DFT results

- amorphous indium gallium zinc oxide with an atomic ratio of In:Ga:Zn = 3:1:2, In atom (bonded to 5 O; to 6 O without the defect; 2.43 Å from the defect) at interstitial H (charge +1; as a hydroxyl; nearest metals In at 2.4 Å, In at 2.4 Å, Ga at 2.4 Å, Zn at 2.6 Å and Zn at 3.2 Å): LAK on r²SCAN geometries (remark: such values missed their lab check, which had only other elements; a learned potential made the glass; the sign means little, as η is near 1) ¹¹⁵In quadrupole coupling C_Q (eQV_zz/h) 241 MHz
- amorphous indium gallium zinc oxide with an atomic ratio of In:Ga:Zn = 1:2:1, O atom (bonded to 1 In and 2 Ga; 2.73 Å from the defect) at an O vacancy holding two H (charge +2; as one H on metal and a hydroxyl; the missing O was bonded to 2 In, 1 Ga and 1 Zn; nearest metals Zn at 2.0 Å, In at 2.2 Å, In at 2.3 Å, Ga at 2.5 Å and In at 3.4 Å): r²SCAN (remark: such values missed their lab check; a learned potential made the glass) ¹⁷O quadrupole coupling constant (C_Q) 5.85 MHz, electric-field-gradient (EFG) asymmetry η 0.49